We ran DFT-r2SCAN on BaMo3Se3 in P63/m and found that its shear elastic modulus is 33 GPa and its Young's modulus is 83 GPa.

When Cs$_2$Mn$_3$S$_4$ in Ibam, orthorhombic is calculated with r2SCAN+rVV10, the maximum local magnetic moment is 4.10 Bohr magnetons, the magnetization is 0.00 T and the magnetic energy difference ΔE = E$_{other}$ − E$_{FM}$ (lowest-energy other order) is -294 meV per magnetic atom.